HSE06 hybrid DFT run on V_O with added F near the a-HfO2/a-InGa3Zn2O8 interface, 2.0 Å into the amorphous HfO2 from interface 1 (remark: one site in one model; includes a wider rearrangement of the stack; a lower state of another sort isn't counted; a lower structure may be missing; not checked against measurements) finished: binding energy versus interstitial F 4.0 Å into amorphous HfO2, positive if bound, p-type limit with EF at the a-InGa3Zn2O8 VBM = 0.39 eV, binding energy (positive if bound) relative to interstitial F 4.0 Å into the amorphous HfO2, Fermi level at mid-gap of amorphous InGa3Zn2O8 = 0.39 eV